An interstitial Mo atom in m-HfO<sub>2</sub> (charge -3, spin 1/2, about C1 symmetry, nucleus: Mo with 4 O at 2.10 to 2.23 Å and 6 Hf at 2.55 to 2.75 Å, part of the defect and with the most spin) was studied in HSE06 (remark: transition-metal guests' couplings missed their lab check; this charge is never the stable one; the orbital term is left out, and may be large), where its isotropic ⁹⁵Mo hyperfine coupling a equals -170 MHz and its axial ⁹⁵Mo hyperfine coupling b (A∥ = a + 2b) equals -18.6 MHz.